DFT results

Within PET-OMat-S+D3(BJ) (machine-learned potential), Cu1 F8 Ir1 (space group No. 44) (-2.25% [100] uniaxial strain) is found to have an elastic strain energy of 2.235 meV/atom and an axial stress under uniaxial loading (tensile positive) of -2.331 GPa.
wurtzite InAs (space group P63mc) (+1% biaxial strain in the (11-20) plane, other dimensions held) was studied in LDA, where its elastic strain energy equals 2.354 meV/atom and its ⟨σ$_{∥}$⟩ (tension positive) equals 1.337 GPa.
BaPbZr2O6 (space group Pmm2) (-1.5% uniaxial strain along [001]) was studied in rVV10, where its elastic strain energy equals 2.249 meV/atom and its axial stress under uniaxial loading (tensile positive) equals -3.110 GPa.
Within PET-OMat-S (machine-learned potential), ordered NiGe$_{0.5}$Si$_{0.5}$ (space group No. 4) (-1% biaxial strain parallel to (001)) is found to have an elastic strain energy of 0.789 meV/atom and a ⟨σ$_{∥}$⟩ (tension positive) of -0.945 GPa.
ordered Cd$_{0.75}$Zn$_{0.25}$S$_{0.25}$Se$_{0.75}$ (space group No. 6) (+0.8% biaxial strain parallel to (001)) was studied in PBE, where its elastic strain energy equals 0.646 meV/atom and its ⟨σ$_{∥}$⟩ (tension positive) equals 0.602 GPa.
Within PET-OMat-S (machine-learned potential), ordered W$_{0.5}$Mo$_{1.5}$N (space group No. 44) (+0.8% biaxial strain parallel to (100)) is found to have an elastic strain energy of 3.206 meV/atom and a ⟨σ$_{∥}$⟩ (tension positive) of 5.061 GPa.
rock-salt LaAs (+0.5% [110] uniaxial strain) was studied in MACE-MPA-0 (machine-learned potential), where its elastic strain energy equals 0.216 meV/atom and its axial stress under uniaxial loading (tensile positive) equals 0.466 GPa.
graphite (C) (space group P63/mmc) (+1.12% shear strain between [1-100] and [11-20]) was studied in GFN1-xTB (tight binding), where its elastic strain energy equals 1.390 meV/atom and its shear stress equals 4.653 GPa.
ordered AlTa$_{0.5}$Nb$_{0.5}$S$_{4}$ (space group No. 5) (+3% biaxial strain parallel to (001)) was studied in MACE-MPA-0 (machine-learned potential), where its elastic strain energy equals 4.699 meV/atom and its ⟨σ$_{∥}$⟩ (tension positive) equals 0.859 GPa.
C1 Hf2 N3 V2 (space group No. 12) (+3% biaxial (100) strain at constant perpendicular cell length) was studied in MACE-MPA-0 (machine-learned potential), where its elastic strain energy equals 29.08 meV/atom and its ⟨σ$_{∥}$⟩ (tension positive) equals 13.79 GPa.
Within LAK, Pb2Sn4Se3Te3 (space group P2/m) (-1.2% biaxial strain in the (001) plane) is found to have an elastic strain energy of 1.946 meV/atom and a ⟨σ$_{∥}$⟩ (tension positive) of -0.809 GPa.
Within EAM (force field), Co3 Fe2 Ni3 (space group No. 99) (+1.5% biaxial strain parallel to (110)) is found to have an elastic strain energy of 4.584 meV/atom and a ⟨σ$_{∥}$⟩ (tension positive) of 4.308 GPa.
Within PET-OMat-S (machine-learned potential), W7Mo (space group P-4m2) (+3% uniaxial strain along [110]) is found to have an elastic strain energy of 12.69 meV/atom and an axial stress under uniaxial loading (tensile positive) of 8.149 GPa.
Within Stillinger-Weber (force field), ordered Hg$_{0.5}$Zn$_{0.5}$Te (space group No. 160) (+3% biaxial (0001) strain at constant perpendicular cell length) is found to have an elastic strain energy of 19.56 meV/atom and a ⟨σ$_{∥}$⟩ (tension positive) of 3.207 GPa.
Within PBE, ordered Ge$_{0.125}$Si$_{0.875}$ (space group No. 215) (ε = +2% along [111], all other strain components zero) is found to have an elastic strain energy of 4.511 meV/atom and an axial stress under uniaxial loading (tensile positive) of 3.492 GPa.
Ba1 O3 Ti1 (space group No. 87) (+2% biaxial (001) strain at constant perpendicular cell length) was studied in PET-OMat-S (machine-learned potential), where its elastic strain energy equals 4.913 meV/atom and its ⟨σ$_{∥}$⟩ (tension positive) equals 2.225 GPa.
Within SevenNet-0 (machine-learned potential), ordered In$_{0.75}$Ga$_{0.25}$As (space group No. 25) (+1% biaxial strain parallel to (001)) is found to have an elastic strain energy of 1.110 meV/atom and a ⟨σ$_{∥}$⟩ (tension positive) of 0.627 GPa.
2H-Si$_{0.5}$Ge$_{0.5}$ (-3% [11$\bar{2}$0] uniaxial strain) was studied in PBE, where its elastic strain energy equals 9.652 meV/atom and its axial stress under uniaxial loading (tensile positive) equals -4.726 GPa.
Within PBEsol, stannite-type Ag$_{2}$ZnSnS$_{4}$ (+2.4% biaxial (100) strain at constant perpendicular cell length) is found to have an elastic strain energy of 10.37 meV/atom and a ⟨σ$_{∥}$⟩ (tension positive) of 3.056 GPa.
ordered Sn$_{0.125}$Si$_{0.875}$C (space group No. 156) (under +4.5% shear between [0001] and [1$\bar{1}$00]) was studied in GFN1-xTB (tight binding), where its elastic strain energy equals 7.269 meV/atom and its shear stress equals 4.502 GPa.
ordered Zr$_{0.25}$Ti$_{0.75}$O$_{2}$ (space group No. 115) (-2.4% biaxial strain parallel to (110)) was studied in rigid-ion Morse (force field), where its elastic strain energy equals 12.57 meV/atom and its ⟨σ$_{∥}$⟩ (tension positive) equals -6.990 GPa.
A sheet of NbSe2 (+1.5% uniaxial strain in its plane, at right angles to a shortest lattice vector) was studied in MACE-MPA-0 (machine-learned potential), where its elastic strain energy equals 1.665 meV/atom and its uniaxial stress as force per unit width (positive for tension) equals 1.011 N/m.
Cu1 In1 O8 W2 (space group No. 3) (+2% [001] uniaxial strain) was studied in PBE, where its elastic strain energy equals 2.418 meV/atom and its axial stress under uniaxial loading (tensile positive) equals 3.245 GPa.
As5 Ga4 In2 P1 (space group No. 6) (+2.4% biaxial strain parallel to (001)) was studied in PET-MAD-S 1.6 (machine-learned potential), where its elastic strain energy equals 11.68 meV/atom and its ⟨σ$_{∥}$⟩ (tension positive) equals 3.103 GPa.
Within MACE-MPA-0+D3(BJ) (machine-learned potential), Al1 Cl1 O1 (space group No. 59) (-1% [100] uniaxial strain) is found to have an elastic strain energy of 0.887 meV/atom and an axial stress under uniaxial loading (tensile positive) of -1.858 GPa.
Within r2SCAN, Li2PNO2 (space group Cmc21) (+3% biaxial strain in the (010) plane) is found to have an elastic strain energy of 11.20 meV/atom and a ⟨σ$_{∥}$⟩ (tension positive) of 6.021 GPa.
Within CHGNet 0.3.0 (machine-learned potential), ordered SnS$_{0.4}$Se$_{0.6}$ (space group No. 166) (-3% [100] uniaxial strain) is found to have an elastic strain energy of 0.299 meV/atom and an axial stress under uniaxial loading (tensile positive) of -0.093 GPa.
ordered ZrGe$_{0.5}$Si$_{0.5}$O$_{4}$ (space group No. 115) (+3% biaxial strain parallel to (100)) was studied in rigid-ion Morse (force field), where its elastic strain energy equals 16.41 meV/atom and its ⟨σ$_{∥}$⟩ (tension positive) equals 3.586 GPa.
Within SevenNet-l3i5 (machine-learned potential), delta-MoN (space group No. 186) (+1.5% biaxial strain parallel to (0001)) is found to have an elastic strain energy of 5.764 meV/atom and a ⟨σ$_{∥}$⟩ (tension positive) of 5.827 GPa.
Ag3 B1 O3 (space group No. 167) (+0.75% biaxial strain parallel to (0001)) was studied in PBE, where its elastic strain energy equals 0.261 meV/atom and its ⟨σ$_{∥}$⟩ (tension positive) equals 0.344 GPa.
C5 Ge1 Si6 (space group No. 8) (+1.2% biaxial strain parallel to (001)) was studied in PET-OMAD-S (machine-learned potential), where its elastic strain energy equals 4.300 meV/atom and its ⟨σ$_{∥}$⟩ (tension positive) equals 4.802 GPa.
LaTi2BiO6 (space group R32) (-0.8% biaxial strain in the (0001) plane) was studied in SevenNet-l3i5 (machine-learned potential), where its elastic strain energy equals 1.102 meV/atom and its ⟨σ$_{∥}$⟩ (tension positive) equals -1.791 GPa.